Computed values

gas-phase fragmentation of OsS2⁺ to S⁺ and neutral OsS
functional: ωB97M-V//ωB97X-D3(BJ)
remark: not checked against measurements
dissociation energy at 0 K: 6.30 eV

pristine p(2×2)-reconstructed Si(100) with buckled dimers, C atom (bonded to H, N and C, and to Si of the surface; one of 2 alike) of intact adsorbed pyrrole, adsorbed at an areal density of 0.85/nm²
functional: PBEsol ΔSCF on r2SCAN+rVV10 geometries
core-level C 1s binding energy (from the vacuum level of the adsorbate-free surface, calibrated to one measured line): 289.91 eV